Calculated properties

At the ωB97M-V//ωB97X-D3(BJ) level, gaseous FeF(CO)3 (name: tricarbonylfluoroiron) (remark: not checked against measurements; unsure, as CCSD(T) disagrees; a ground state's spin is unsure; spin-contaminated) shows an adiabatic electron affinity of 2.06 eV.
According to B2GP-PLYP-D3(BJ)//ωB97X-D3(BJ), gaseous GaMe2(PH3) (name: dimethyl(phosphine)gallium) (remark: not checked against measurements) has an adiabatic electron affinity (the anion is in loosely held pieces) of 0.75 eV and an anion vertical detachment energy (the anion is in loosely held pieces) of 1.36 eV.
According to CCSD(T)//ωB97X-D3(BJ), gaseous TaO2 (name: tantalum dioxide) (remark: lacks much of the ion's spin-orbit lowering) has an adiabatic electron affinity of 2.41 eV.
At the r2SCAN-D4//ωB97X-D3(BJ) level, gaseous Cr(CO)4(NCMe) (name: (acetonitrile)tetracarbonylchromium) (remark: not checked against measurements; the ion may have a lower form) shows an adiabatic electron affinity (the anion is rearranged) of 1.59 eV.
According to CCSD(T)//ωB97X-D3(BJ), gaseous FeO2 (name: iron dioxide) (remark: a ground state's spin is unsure) has an adiabatic electron affinity of 2.48 eV.
At the r2SCAN-D4//ωB97X-D3(BJ) level, gaseous Ti(O)H2 (name: dihydridooxotitanium) shows an adiabatic electron affinity of 1.67 eV.
According to B2GP-PLYP-D3(BJ)//ωB97X-D3(BJ), gaseous Ru(CO)4(PH3) (name: tetracarbonyl(phosphine)ruthenium) (remark: not checked against measurements) has an adiabatic electron affinity (the anion is in loosely held pieces) of 0.73 eV and an anion vertical detachment energy (the anion is in loosely held pieces) of 2.51 eV.
According to CCSD(T)//ωB97X-D3(BJ), gaseous FeCl(CO)3 (name: tricarbonylchloroiron) (remark: not checked against measurements; a ground state's spin is unsure; spin-contaminated) has an adiabatic electron affinity of 2.75 eV.
According to ωB97M-V//ωB97X-D3(BJ), gaseous Co(MeCp)(C4H6) (name: (butadiene)(methylcyclopentadienyl)cobalt) (remark: not checked against measurements; the double hybrid and the other functionals disagree; a ground state's spin is unsure) has an adiabatic electron affinity (the anion is rearranged) of 0.21 eV.
According to CCSD(T)//ωB97X-D3(BJ), gaseous TeF6 (name: tellurium hexafluoride) has an adiabatic electron affinity of 2.60 eV.
According to CCSD(T)//ωB97X-D3(BJ), gaseous HfH2 (name: hafnium dihydride) has an adiabatic electron affinity of 0.67 eV.
According to CCSD(T)//ωB97X-D3(BJ), gaseous GeMe3(NCO) (name: (isocyanato)trimethylgermane) (remark: not checked against measurements; the ion is at best metastable; a dipole-bound anion wouldn't show in this basis) has an adiabatic electron affinity of -0.67 eV.
According to r2SCAN-D4//ωB97X-D3(BJ), gaseous Ni(CO)3(CNMe) (name: tricarbonyl(methyl isocyanide)nickel) (remark: not checked against measurements; the double hybrid and the other functionals disagree) has an adiabatic electron affinity (the anion is in loosely held pieces) of 0.40 eV.
At the ωB97M-V//ωB97X-D3(BJ) level, gaseous TaF5(NCMe) (name: (acetonitrile)pentafluorotantalum) (remark: not checked against measurements; the ion may have a lower form) shows an adiabatic electron affinity of 1.08 eV.
According to CCSD(T)//ωB97X-D3(BJ), gaseous TiClBr (name: bromochlorotitanium) (remark: not checked against measurements; a ground state's spin is unsure; the ion may have a lower form; this method's vertical and adiabatic electronic energies are in an impossible order, so at least one is poor) has an adiabatic electron affinity of 1.23 eV.
At the PBE0-D3(BJ)//ωB97X-D3(BJ) level, gaseous Co(CO)(NO)(NCMe) (name: (acetonitrile)(carbonyl)(nitrosyl)cobalt) (remark: not checked against measurements; the double hybrid and the other functionals disagree; the ion may have a lower form) shows an adiabatic electron affinity (the anion is rearranged) of 1.06 eV.